formula & space group & case & method & remark & calculated band gap E$_g$ [eV] \\
\hline
PbCl$_2$ & - & two-dimensional (2D) nanosheet, double layer, interlayer rotation 180°, Cl–Cl eclipsed across the interface & HSE06@PBE & - & 3.98 \\
WSSe & - & two-dimensional (2D) nanosheet, parallel-stacked bilayer, Se on top of S & HSE06@PBE & - & 1.66 \\
Ag$_2$InSn & #10 & superlattice period 1 + 1 & PBE+D3(BJ) & - & 0.00 \\
LaYH2O4 & P-1 & 2 + 2 superlattice & DFT (PBEsol) & - & 3.86 \\
YAl$_2$Ge$_2$ & #164 & - & SCAN & - & 0.00 \\
Hf$_2$ZrCB$_2$ & #156 & - & DFT (r2SCAN) & - & 0.00 \\
InGaSbBi & #156 & superlattice period 3 + 3 & hybrid DFT (HSE06) & doubtful: the step to a band edge, which was taken from another method's bands, may not hold here & 0.00 \\
Ba$_2$TaSnO$_6$ & #123 & superlattice period 2 + 2 & HSE03 & - & 0.00 \\